Computed values

GaAlN2 in P3m1, P3m1 order with 17% unlike pairs by GGA-PBE -> a-axis length 3.173 Å, lattice parameter c 15.41 Å, density 4.625 g/cc, average nearest-neighbor distance ⟨d_NN⟩ 1.926 Å
α-cristobalite GeO2 in P41212, +1% uniaxial strain along [110] by GGA-PBEsol -> average strain perpendicular to the loading direction -0.247 %
NaMgCo6Si4 in Imm2 by GGA-PBE -> a-axis length 6.689 Å, b-axis length 8.887 Å, lattice parameter c 5.308 Å
MoSnTe4 in P3m1 by r²SCAN -> density of states within about 0.2 eV of the Fermi energy 0.579 states/eV per atom
BiSBr, 2D sheet by GGA-PBE -> harmonic mean of the directional hole effective masses 0.861 m_e
LiBiO2 in P4mm by vdW-DF2 -> effective mass of electrons 0.70 m_e
Al4ZnCdO8 in F-43m, +3% uniaxial strain along [110] by LDA (remark: doubtful) -> harmonic mean of the directional hole effective masses 0.871 m_e
NbV2N3 in P-6, +0.75% biaxial strain in the (0001) plane by r²SCAN (remark: doubtful: the average over energy may be far from the value at the Fermi level itself, and can even change the other way) -> density of states within about 0.2 eV of the Fermi energy 0.260 states/eV per atom
W4Ti in C2/m, -0.75% uniaxial strain along [010] by EAM (force field) -> average volume per atom 16.2 Å³ per atom
V4AgLuO12 in P-1, +1% biaxial strain in the (001) plane by PBE0 -> computed electronic band gap 3.54 eV
PbHgS2 in P4/mmm by PET-MAD-S 1.6 (machine-learned potential) -> polycrystalline shear modulus in the Voigt-Reuss-Hill approximation 24.68 GPa, modulus of elasticity (Hill average) 65.33 GPa, stiffness matrix element C11 95.52 GPa, stiffness matrix element C12 52.94 GPa, stiffness matrix element C13 38.55 GPa, stiffness matrix element C33 104.7 GPa
ZnPb6Se7 in R-3m by PET-OMAD-S (machine-learned potential) -> average volume per atom 26.8 Å³ per atom
Ti3MoCo2 in Fmm2, +3% uniaxial strain along [100], other dimensions held by GGA-PBE -> density of states within about 0.2 eV of the Fermi energy 1.308 states/eV per atom, ΔE vs. the undeformed cell 9.408 meV per atom, σ (uniaxial, tension positive) 7.428 GPa
AgO4I in I-42m by vdW-DF-C09 (remark: without LO-TO splitting) -> highest phonon wavenumber at q = 0 (without LO–TO splitting) 660 cm⁻¹
Al4Fe2Be5 in C2/m, -1.2% biaxial strain in the (001) plane by WC -> density of states within about 0.4 eV of the Fermi energy 0.371 states/eV per atom
ilmenite-type MgGeO3 in R-3, at 2.5 GPa by r²SCAN -> effective mass of electrons 0.36 m_e
ordered Sn1.5Ge0.5C in P3m1 by MACE-MPA-0 (machine-learned potential) -> heat of formation 0.65 eV per atom
Pd3FeZr2 in R-3m by EAM (force field) -> average volume per atom 16.7 Å³ per atom
LaLi3 in Fm-3m by vdW-DF-cx -> density of states within about 0.2 eV of the Fermi energy 1.188 states/eV per atom, ⟨v_F⟩ 2.091 10⁵ m/s
VGeAl in Fdd2 by SevenNet-l3i5 (machine-learned potential) -> softest optical mode frequency at q = 0 (negative if unstable) 104.8 cm⁻¹
Sn2CuAg5 in Pmm2 by PW91 -> density of states within about 0.2 eV of the Fermi energy 0.290 states/eV per atom
Sn2PdAg5 in Pmm2 by GGA-PBE -> density of states within about 0.2 eV of the Fermi energy 0.291 states/eV per atom
chalcopyrite AgInSe2 in I-42d, +1% biaxial strain in the (001) plane by GGA-PBEsol -> softest optical mode frequency at q = 0 (negative if unstable) 26.10 cm⁻¹
TiWSe4, 2D sheet by GGA-PBE -> workfunction 5.54 eV